DFT results

We ran LDA+U on Ti2NbHfPb4O12 in #38 (remark: doubtful) and found that its density of states within about 0.4 eV of the Fermi level is 0.189 states/eV per atom. We ran SCAN on CSi7 in #115 and found that its density of states within about 0.4 eV of the Fermi level is 0.045 states/eV per atom. We ran r²SCAN on rock-salt ErP (remark: doubtful) and found that its density of states within about 0.4 eV of the Fermi level is 1.903 states/eV per atom and its spin polarisation near the Fermi level is -92.81 %. When NbSiC2 in #186 is calculated with r²SCAN, the density of states within about 0.4 eV of the Fermi level is 0.388 states/eV per atom.